Computed values

Formula & Symmetry & Case & Method & Remark & Maximum zone-center phonon frequency (no LO-TO splitting) [1/cm] \\
\hline
BaPdGe$_{3}$ & I4mm & under an applied pressure of 2 GPa & HSE06 & without LO-TO splitting & 202 \\
Pb$_{2}$CdS$_{2}$Se & P$\bar{3}$m1 & - & PBEsol & without LO-TO splitting & 238 \\